[r²SCAN] Ti₂ZrHfO₈ (space group C222): energy of formation = -3.57 eV/atom